[HSE06] CsK2BiF6 (#146): mean atomic volume = 22 A^3/atom
[r2SCAN] ordered AlP0.75As0.25 (#115), biaxially strained by +2% in the (001) plane: mean atomic volume = 21 A^3/atom